First-principles data

initially bare amorphous HfO2, after replacing 7.5 O per nm² by 2 Cl each, reaction O(surface) + 2 HCl(g) → 2 Cl(surface) + H2O(g), 1.20 nm² cell; HSE06//r²SCAN+rVV10 (remark: not checked against measurements; a rebuilt layer, which a real surface needn't reach; one patch of a glass that a learned potential made; the slab may be too thin); integral reaction energy at this coverage, averaged from zero coverage -0.85 eV; average reaction energy from 5.0 per nm² to this coverage -0.25 eV
the gas-phase ion-pair formation e⁻ + Ir(MeCp)(C2H4) → Ir(C2H4)⁺ + MeCp⁻ + e⁻; PBE0-D3(BJ)//ωB97X-D3(BJ) (remark: not checked against measurements); 0 K thermochemical limit for the reaction 9.86 eV
ZrO₂ in the tetragonal P42/nmc structure with Ba replacing 3.12% of the cations, charge-balanced by vacancies on 1.56% of the O sites, Zr₃₁BaO₆₃ SQS supercell, one configuration, matched to the polar phase's (111) plane at -2% biaxial strain, own lowest-energy orientation; r²SCAN+rVV10 (remark: the tetragonal cell is distorted, and is tetragonal only on average); effective number of nearest neighbors of Ba 7.5; mean Ba bond length 2.588 Å; effective number of nearest neighbors of Zr 6.5; mean Zr bond length 2.142 Å; effective number of nearest neighbors of O 3.3; mean O bond length 2.145 Å
C5H7O2* (acac) → CH₃CCHC(CH₃)O* + O* on mixed Al/Ir-terminated IrAl(110), acac: acetylacetonate; harmonic transition-state theory on RPBE//rev-vdW-DF2; log₁₀ of the forward rate constant kf (s⁻¹) at 200 °C 8.7; log₁₀ of the forward rate constant kf (s⁻¹) at 300 °C 9.4; log₁₀ of the forward rate constant kf (s⁻¹) at 400 °C 9.9; log10 of the reverse reaction rate per site in s⁻¹ at unit coverages and 300 °C 5.9